| formula | method | remark | Em(O_i) along [001] [eV] | Em(O_i) along [13̄0] [eV] |
|---|---|---|---|---|
| oxygen grain-boundary diffusion along the CSL Σ5 (310)[001] symmetric tilt boundary in face-centred cubic rhodium | r2SCAN | this method missed its lab check | 0.69 | 0.71 |